Simulation summary

[PET-OMat-S (machine-learned potential)] Sc2Pd11AuIn2 (I4/mmm): lowest zone-center optical phonon frequency (negative if imaginary) = 71.20 1/cm
[PBEsol] CsRbBrI (P4/mmm), uniaxial strain ε = -1% along [100]: lowest zone-center optical phonon frequency (negative if imaginary) = 23.72 1/cm, direction-averaged optical dielectric constant = 2.743, orientationally averaged refractive index in the long-wavelength limit = 1.656